near-interface V_O, amorphous Al2O3 on 1L MoS2, 4.8 Å into the amorphous Al2O3 from interface 2, at a site bonded to 3 Al by HISS (remark: one site in one model; one charge is only metastable; a lower structure may be missing; the same calculation in HSE06 missed its lab check) => (+2/+1) charge transition level above the VBM of monolayer MoS2 3.32 eV